Computed values

Calculations on a hydrogen–hydrogen defect pair (H_i–H_i) in cadmium(II) telluride (charge 0, atom: Te with 4 Cd at 2.83 to 2.86 Å, 3.3 Å from the defect) with HSE06 ΔSCF on r2SCAN geometries (remark: such values missed their lab check, which had only other elements) yield a Te 3d binding energy shift with respect to the pristine bulk of -0.04 eV.